First-principles data

Q: What does RPBE on rescaled rev-vdW-DF2 geometries give for interstitial N in the subsurface of Sc-terminated ScSi(010) (axes c < a < b, the most weakly bound atom of an adsorbed layer of 5.2 N atoms/nm² (3 per cell), with the others left on the surface, most stable site up to 2.15 Å deep) (remark: the same calculation in rev-vdW-DF2 missed its lab check on pure metals)?
A: The energy relative to N on the surface is 0.55 eV.

Q: What does HSE06 on r2SCAN+rVV10 geometries give for antipolar Pbca-Hf0.75Zr0.25O2 with 6.25% of the host cations replaced by gallium and 1.56% of the oxygen sites left vacant to compensate (0 GPa, Hf23Zr7Ga2O63 quasirandom supercell, single configuration) (remark: not checked against measurements)?
A: The computed band gap (counting any defect levels) is 5.25 eV.

Q: What does LDA give for a perovskite SrHfO3 supercell of 8 formula units with 1 Sr replaced by La and another 1 by Li (cell relaxed to zero stress, most favorable configuration found, in space group Pm, pseudocubic coordinate system with a ≤ b ≤ c) (remark: not checked against measurements)?
A: The lattice constant a is 4.019 Å, the lattice constant b is 4.024 Å, the lattice constant c is 4.027 Å, the volume per formula unit is 65.11 Å³, the mean bond angle at the anions that join octahedra is 153.4 degrees and the largest deviation of a cell angle from 90° is 0.8 degrees.

Q: What does r2SCAN ΔSCF on r2SCAN+rVV10 geometries give for a Hf atom (in Cl2Hf; bonded to 2 Cl, and to 4 O of the surface) of the adsorbed product of the step O-H* + O-HfCl3* → (O)2HfCl2* + HCl (earlier: HfCl4 binds at O-H and loses Cl as HCl) on amorphous HfO2 with 6.7 OH per nm² (coverage 0.84 per nm²) (remark: its lab check passed, but had no case like this; one small patch, and a learned potential made the glass; the product may have lower forms; less sure for a transition metal in a compound)?
A: The core-level Hf 4f7/2 binding-energy shift (relative to the substrate's own line) is 0.50 eV, the initial-state part of the Hf 4f7/2 shift (relative to the substrate's own line) is 0.26 eV and the final-state (screening) part of the Hf 4f7/2 shift (relative to the substrate's own line) is 0.24 eV.

Task: estimate the r2SCAN+rVV10 result for zinc cluster (n = 5) on a bare GaAs(110) substrate (without surface reaction) (remark: this method missed its lab check; the flat form isn't level).
Answer: energy of the heaped or upright form less the flat-lying form 0.13 eV

Task: estimate the r2SCAN+rVV10 result for the reaction Co(C5H5)(CO)* → Co(C5H5)* + CO* (further dissociation; following CoCp(CO)2 → Co(C5H5)(CO)* + CO*; the grafted Co is bonded to three Pt of the surface) on clean Pt(111) (1.07 nm² supercell) (remark: its electronic state is in doubt).
Answer: Co-C distance at the transition state (a bond that the reaction breaks) 2.57 Å and lower bound on the transition state's imaginary frequency 129 cm-1

Task: estimate the PBEsol result for TiO2 (titanium dioxide) (space group P4_2/mnm) (rutile structure, uniaxial tensile stress along [110]) (remark: not checked against measurements; in r2SCAN an instability sets in before the peak).
Answer: engineering tensile strain at the peak stress 13.8 %

Q: What does RPBE//r2SCAN+rVV10 give for the etch step *GeF2 + *O + HF(g) + H2O(g) → *GeF2-F + *O-H + H2O(g) (HF splitting its H-F bond over GeF2 and O, with H2O as the proton's relay) on fluorinated rutile GeO2(110) (5.6 nm⁻² terminal F, 5.6 nm⁻² bridging F) (initial Ge coordination: O at 1.84, O at 1.84, O at 1.86, O at 1.86, F at 1.92, F at 1.92 Å, lateral cell area 1.07 nm²) (remark: not checked against measurements; other bonds change too; sensitive to the slab's thickness; the products lie above the transition state; the saddle covers only part of the step)?
A: The activation barrier (from the adsorbed state) is 0.92 eV, the transition-state energy (relative to the separated reactants) is 0.57 eV and the overall barrier (largest rise from any state to a later one, desorption included) is 2.47 eV.

Task: estimate the PBE0-D3(BJ)//ωB97X-D3(BJ) result for the reactant complex of the gas-phase abstraction Rh(EtCp)(CO)2 + Cl → Rh(cyclo[C(CHCH3)CHCHCHCH])(CO)2 + HCl (doublet) (remark: not checked against measurements).
Answer: enthalpy at 298 K relative to the separated reactants -148.7 kJ/mol

Task: estimate the RPBE//r2SCAN+rVV10 result for the reaction Zr* + GeCl4(g) → [1 Ge in Zr's place]* + ZrCl4(g) at a top Zr atom (originally bonded to 6 O) on bare m-ZrO2(-111) surface (1.33 nm² supercell) (remark: not checked against measurements).
Answer: reaction energy of the conversion 1.80 eV

Q: What does vdW-DF2 give for ZrCp(NMe2)3 adsorbed on bare TiN(111), ending in Ti (molecular adsorption, coverage 0.68 nm⁻²) (remark: the same calculation in r2SCAN+rVV10 missed its lab check; at best metastable, as a reacted form is lower in r2SCAN+rVV10)?
A: The adsorption energy (negative if bound) is -1.99 eV.

Task: estimate the PBEsol ΔSCF on r2SCAN+rVV10 geometries result for an F atom (bonded to Ta) of intact adsorbed TaF5 on α-cristobalite SiO2(101) with 2.4 OSiMe3 and 2.4 OH per nm² (coverage 0.61 per nm²) (remark: its lab check passed, but had no case like this; one of several forms of this termination).
Answer: core-level F 1s binding energy (from the vacuum level of the adsorbate-free surface, calibrated to one measured line) 691.43 eV

Task: estimate the HSE06 on r2SCAN geometries result for an O atom (bonded to 1 In and 2 Ga at 1.85 to 2.09 Å) in amorphous indium-gallium oxide (2:1 In:Ga) (sample 3, generated by quenching, no defect introduced) (remark: such values missed their lab check; a learned potential made the glass).
Answer: quadrupole coupling C_Q of ¹⁷O 6.30 MHz

Task: estimate the B3LYP-D4/C-PCM result for the second intermediate in the aqueous cleavage of the Si-Si bond of SiF-Si at a corner of a ten-atom cage cut from silicon and capped with H, as on a (111) face (a cluster model of silicon) by F⁻ with NH4⁺ (3 further explicit waters, etchant at 1 mol/L, its parts already together, associative path; at this point: with the bond broken and a new group on the center).
Answer: Si-Si distance (bond to the leaving group) 4.331 Å, Si-O distance (new bond) 1.988 Å and angle between the new bond and the bond to the leaving group 44 degrees

Q: What does LAK on r2SCAN geometries give for an In atom (bonded to 5 O; 3.74 Å from the defect) at an O vacancy (charge +2; the missing O was bonded to 1 In and 2 Ga; nearest metals Ga at 1.7 Å, Ga at 1.8 Å, In at 2.1 Å, Ga at 2.9 Å and Ga at 3.2 Å) in amorphous In-Ga oxide (In:Ga = 1:1) (remark: such values missed their lab check, which had only other elements; a learned potential made the glass; includes a lasting rearrangement of the glass; the sign means little, as η is near 1)?
A: The quadrupole coupling C_Q of ¹¹⁵In is -241 MHz.

Task: estimate the rev-vdW-DF2//r2SCAN+rVV10 result for the etch step *Ga + *OH + HF(g) + NH3(g) → *Ga-F + H2O(g) + NH3(g) (HF turning OH into H2O, with NH3 as the proton's relay) on (10-10) surface of GaN with one OH bonded to each outermost gallium atom and one H to each outermost nitrogen atom (cell area 0.99 nm²) (remark: not checked against measurements).
Answer: co-adsorption energy of both molecules before reaction (negative if bound) -1.32 eV, reaction energy (from the separated reactants to the separated products) -0.23 eV, reaction energy (from the separated reactants to the separated products, at the best site found) -0.23 eV, reaction energy (from the separated reactants to the adsorbed products, before desorption) -1.25 eV and desorption energy of both gaseous products 1.03 eV

Q: What does r2SCAN with HSE06 band edges give for a gold interstitial defect (Au_{i}) in B4C (boron carbide) (space group Cm) (under the most favourable growth conditions for the dopant, Δμ_Au = 0 eV relative to the elemental phase) (remark: a lower state may be missing; not checked against measurements)?
A: The formation energy with Fermi level at valence band top (charge +1) is 6.79 eV, the formation energy with Fermi level at valence band top (charge 0) is 9.63 eV, the formation energy with Fermi level at valence band top (charge -2) is 14.45 eV, the formation energy with Fermi level at valence band top (charge -3) is 17.10 eV and the formation energy with Fermi level in mid gap is 8.69 eV.

Task: estimate the HSE06 ΔSCF on r2SCAN+rVV10 geometries result for a surface Si atom (bonded to 3 N, and to O of the adsorbate; 0.2 Å below the adsorbate-free surface's top heavy atom) beside intact adsorbed Ti(OiPr)4 on bare β-Si3N4 (0001) surface (adsorbate coverage of 0.67 per nm²) (remark: its lab check passed, but had no case like this; the surface is metastable, as it has a lower form).
Answer: core-level Si 2p3/2 binding energy (from the vacuum level of the adsorbate-free surface, calibrated to one measured line) 107.12 eV and core-level Si 2p3/2 binding-energy shift (relative to the substrate's own line) 0.31 eV

Q: What does LAK on r2SCAN geometries give for an O atom (neighbours Ga at 1.84 Å (which has 4 O), Zn at 1.87 Å (3 O), Zn at 1.90 Å (3 O); 3.25 Å from the defect) at an O vacancy with one H 2.5 Å away (charge -1; as H on metal; the missing O was bonded to 1 In and 2 Zn; the metals nearest to the vacant site are Zn at 1.2 Å, In at 1.9 Å, Zn at 2.8 Å, Ga at 3.1 Å and Ga at 3.4 Å) in low-density a-InGaZnO4 model with ρ = 5.24 g·cm⁻³ (remark: such values missed their lab check; a learned potential made the glass; metals trap two of the electrons, and in HSE06 such forms are almost never as stable as charge +1)?
A: The quadrupole coupling C_Q of ¹⁷O is 4.82 MHz and the field-gradient asymmetry η is 0.24.

Task: estimate the rev-vdW-DF2 result for Al(N(CH3)2)3 adsorbed on Al/Sc-terminated Al3Sc(111) precovered with 2.0 acac per nm² (2.03 nm² cell, acac: acetylacetonate) (remark: a rough estimate, and no saddle; the path's top lies elsewhere).
Answer: energy to press the molecule through the layer, relative to the gas 0.18 eV

Q: What does HSE06 give for yttrium incorporated on the aluminum sublattice complexed with lithium incorporated on the aluminum sublattice (YAl–LiAl) in wurtzite aluminum nitride (charge -1, spin 1/2, about Cs symmetry, nucleus: N with 2 Al at 1.84 Å, 1 Y at 2.16 Å and 1 Li at 2.18 Å, with the most spin)?
A: The principal ¹⁴N hyperfine value (smallest in size) is -6.87 MHz, the principal ¹⁴N hyperfine value (middle in size) is -7.43 MHz, the principal ¹⁴N hyperfine value (largest in size) is 91.9 MHz and the core-polarization part of the isotropic ¹⁴N hyperfine coupling is -32.5 MHz.

Q: What does PBEsol give for wurtzite Al0.67Sc0.33N with Zn on 2.08% of the cation sites and Si on 2.08% of the cation sites (stress-free, one quasi-random Al30Sc16SiZnN48 cell, lowest unconstrained path found for polarization reversal in 48 formula units) (remark: not checked against measurements)?
A: The switching barrier is 59.2 meV per formula unit.

Task: estimate the rev-vdW-DF2//r2SCAN+rVV10 result for the reaction YH* + F* + SiH4(g) → YH2* + SiH3F(g) at a top Y atom (originally bonded to 3 O and 3 F) on fluorinated (111) surface of cubic bixbyite Y2O3, 3.1 F atoms/nm² (1.94 nm² supercell) (remark: not checked against measurements).
Answer: reaction energy of the ligand's uptake 1.27 eV

Task: estimate the harmonic transition-state theory on optB88-vdW//rev-vdW-DF2 result for Mo(C6H6)* → Mo* + C6H6* on the Mo(321) surface (remark: the same calculation in rev-vdW-DF2 missed its lab check on barriers; an adsorbate's ring lies on the surface, and has nearly left its metal).
Answer: log10 of the forward rate constant in s⁻¹ (200 °C) 8.9, log10 of the forward rate constant in s⁻¹ (300 °C) 9.7 and log10 of the forward rate constant in s⁻¹ (400 °C) 10.2